Computed values

- Y3Ta on amorphous HfO2: DFT (r2SCAN) (remark: a learned potential made the glass; this method failed a lab check: effective work function on HfO₂) effective work function (EWF) 3.410 eV
- Pt3Pb/β-Ga2O3(001): DFT (r2SCAN) interfacial energy σ 1.51 J/m^2
- largely disordered LaRe gate electrode on HfO2, with 7 O/nm² at the interface: DFT (r2SCAN) (remark: a learned potential made the glass) Φm,vac (separated metal slab) 2.692 eV
- P21/m ZrS3(001) on P-3m1 La2O2S(0001): r2SCAN+rVV10 with HSE06 band edges valence-band offset (ZrS3 minus La2O2S) -1.02 eV, conduction-band offset (ZrS3 minus La2O2S) -3.13 eV
- Rh/Ga2AsP(001): DFT (r2SCAN) interfacial energy σ -0.46 J/m^2
- TiCu2Al/CdS(000-1): DFT (r2SCAN) interfacial energy σ -0.06 J/m^2
- cubic ZnS(110)/cubic antiperovskite K3AuO(110): r2SCAN+rVV10 with HSE06 band edges valence-band offset (ZnS minus K3AuO) -0.54 eV, conduction-band offset (ZnS minus K3AuO) 1.46 eV
- HfSi2 on Si(110), with segregated Au: r2SCAN with HSE06 band edges (remark: this method failed its lab check) n-type barrier height 0.54 eV, p-type barrier height 0.58 eV